According to r2SCAN meta-GGA, Cu2 Mg1 Sc1 (P6₃/mmc) has a stiffness coefficient c11 of 134 GPa, a stiffness coefficient c12 of 62.8 GPa, a stiffness coefficient c13 of 56.3 GPa, a stiffness coefficient c33 of 159 GPa and a stiffness coefficient c44 of 33.1 GPa.
At the r2SCAN meta-GGA level, Yb2O2(CO3) (Cmcm) shows an E_hull of 0.0 meV per atom, a cohesion energy of 6.01 eV atom⁻¹, a density of 7.83 g cm⁻³ and an E_form (SOC) of -2.802 eV atom⁻¹.
At the r2SCAN meta-GGA level, KAgSeO4 (P31c) shows a computed E_g^dir of 2.81 eV.
According to r2SCAN meta-GGA, Sr2AlRuO6 (R-3m) has a density of states effective mass for electrons of 4.0 m0, an effective conduction band density of states (300 K) of 2e+20 cm^-3, an energy offset of the next same-spin conduction band of 0.10 eV, an effective mass of a hole (m*_h) of 4.4 m0, a hole DOS mass m_dh of 7.1 m0 and a 300 K effective density of valence-band states N_V of 4.8e+20 cm^-3.